Computed values

PET-MAD-S 1.6 (machine-learned potential) gives GaAlAsP (No. 6) (-4.5% strain applied along the [010] axis) a volume of 21.1 Å³/atom.

r2SCAN predicts that Ga₃NP₂ (No. 156) has a lowest optical phonon at the zone centre (negative if imaginary) of 77.54 cm⁻¹.

PBE predicts that NbSiC₂ (No. 156) has a volume of 12.4 Å³/atom.

rev-vdW-DF2 predicts that Ge₂SbS₂I₃ (No. 63) (2 GPa) has a mean electron effective mass of 0.21 m_e.

PBEsol predicts that Nb₂Ru₄CuAl₃ (No. 38) (biaxial ε∥ = -0.8%, (010) plane) has a volume of 14.0 Å³/atom.

optB88-vdW predicts that Hf₃CN₂ (No. 164) (+2% [0001] uniaxial strain, lateral dimensions fixed) has a calculated band gap of 0.00 eV.

PBE predicts that ordered W₀.₁₂₅Mo₀.₈₇₅ (No. 10) has a lattice constant a of 2.740 Å, a lattice constant b of 8.943 Å, a lattice constant c of 5.242 Å, a density of 11.23 g/cm³, a mean distance to the nearest neighbour of 2.736 Å and a β of the conventional cell of 100.0 °.

optB88-vdW gives Ge2Ga2S5 (P-3m1) a density of states within about 0.2 eV of the Fermi level of 0.078 states/eV per atom.

Experimentally, Co (Fm-3m) has a saturation moment per atom of 1.7 μB (close-packed cubic). PBE predicts that β-cobalt has a net magnetic moment of 1.60 μB/atom.

PET-OMAD-S (machine-learned potential) predicts that SrMg4Si3 (P4/mmm) has a lowest optical phonon at the zone centre (negative if imaginary) of 103.6 cm⁻¹.

PBE predicts that cubic perovskite strontium hafnate has a mean electronic relative permittivity of 4.362, a long-wavelength refractive index (mean over directions) of 2.088 and a birefringence (extraordinary less ordinary index) of 0.000.

GW (G0W0@PBE) predicts that Rb₂VNbO₆ (No. 225) (at the lattice parameters of Rb₂TaNbO₆) has a calculated smallest direct gap of 0.957 eV.